DFT results

PbIn2Br6 (space group R3) by r2SCAN shifted to the HSE06 gap+SOC → optical absorption edge at 1 μm⁻¹ (direct transitions only) 2.95 eV, calculated E_onset − E_g 0.29 eV, optical absorption edge at 10 μm⁻¹ (direct transitions only) 3.84 eV, linear absorption coefficient (direct transitions, 589 nm) 0.00 per μm, ideal solar cell efficiency for a 0.5 μm thick absorber with direct absorption only 4.7 %
Sr2Zn3(PO4)2(TeO3)2 (space group P21/c) by r2SCAN shifted to the HSE06 gap → optical absorption edge at 1 μm⁻¹ (direct transitions only) 5.63 eV, calculated E_onset − E_g 0.27 eV, optical absorption edge at 10 μm⁻¹ (direct transitions only) 5.76 eV, linear absorption coefficient (direct transitions, 589 nm) 0.00 per μm, ideal solar cell efficiency for a 0.5 μm thick absorber with direct absorption only 0.0 %